1. tetragonal ScCu4Si2 [P42/mnm, no. 136]: r²SCAN width of the hyperbolic frequency range 0.00 eV, average interband ε₂ between 800 and 2500 nm 46
2. tetragonal La2Pd4InP3 [P-4m2, no. 115]: r²SCAN average net Bader charge per La atom 1.63 e, average net Bader charge per Pd atom -0.46 e, average net Bader charge per In atom 0.51 e, average net Bader charge per P atom -0.64 e
3. cubic Nb6SbTe [Pm-3, no. 200]: r²SCAN formation energy per atom -0.31 eV per atom
4. tetragonal Sr2Pt4GaSi3 [P-4m2, no. 115]: r²SCAN L* (CIELAB colour) 82, CIE a* -3, b* 9, C*ab 10
5. orthorhombic UBN [Cmcm, no. 63]: HSE calculated E_gap 0.00 eV
6. K3TaTeSe3 [R3m]: r²SCAN+rVV10 shortest Ta–Se bond length 2.39 Å, shortest Ta–Te bond length 2.68 Å, shortest K–Se bond length 3.31 Å
7. orthorhombic CaSi [P212121, no. 19]: r²SCAN energy offset between the first and second valence bands 0.00 eV
8. monoclinic V(CO3)2 [P21/c, no. 14]: r²SCAN+U mean local plus induced spin moment per V atom 1 Bohr magnetons
9. Fe2Al5 [P63/mmc]: HSE calculated E_gap 0.00 eV
10. monoclinic Rb2Cu2HgCl6 [C2/m, no. 12]: r²SCAN+rVV10 mean atomic volume 26.5 Å³/atom
11. orthorhombic MgInGa2 [Cmcm, no. 63]: r²SCAN interband contribution to ε2 at 0.5 eV 61, interband contribution to ε2 at 0.75 eV 38, interband contribution to ε2 at 1 eV 40, interband contribution to ε2 at 1.25 eV 48, interband contribution to ε2 at 1.5 eV 41, interband contribution to ε2 at 2 eV 39
12. MgAu2(SO4)4 [Fdd2]: r²SCAN bulk/shear modulus ratio 1.92, speed of longitudinal sound waves 4.22 km/s, transverse speed of sound 2.34 km/s, average elastic wave velocity vm 2.60 km/s, characteristic Debye temperature Θ 324 K, minimum lattice contribution to the thermal conductivity 0.86 W/(m K)